transition-state theory on HSE06-D3(BJ)//r2SCAN+rVV10 gives the reaction InMe2* → InMe* + Me* (further dissociation; following InMe3 → InMe2* + Me*; the grafted In is bonded to two O of the surface) on clean monoclinic HfO2(-111) (1.31 nm² supercell) (remark: not checked against measurements) a log10 of the rate constant of crossing the barrier in s⁻¹ (100 °C) of -4.2, a log10 of the rate constant of crossing the barrier in s⁻¹ (200 °C) of -0.9, a log10 of the rate constant of crossing the barrier in s⁻¹ (300 °C) of 1.3 and a log10 of the rate constant of crossing the barrier in s⁻¹ (400 °C) of 2.9.
DFT (r2SCAN) gives an O vacancy holding one H (charge -1; with two electrons trapped on metals) in non-crystalline In–Ga–Zn oxide with [In]:[Ga]:[Zn] = 2:1:1 (remark: not checked against measurements; a learned potential made the glass; without the cell's charged background, about 0.2 eV higher per unit of positive charge; with the core hole its sign may differ; most sites may ionize in a larger cell; some sites aren't minima in HSE06; some sites include a lasting rearrangement of the glass; most sites are probably less stable than at charge +1) an initial-state O 1s binding-energy shift (averaged over the O within 4 Å of the defect, relative to the same atoms without it, mean over 34 sites) of -0.06 eV, an initial-state O 1s binding-energy shift (averaged over the O within 4 Å of the defect, relative to the same atoms without it, lowest of 34 sites) of -0.24 eV and an initial-state O 1s binding-energy shift (averaged over the O within 4 Å of the defect, relative to the same atoms without it, highest of 34 sites) of 0.17 eV.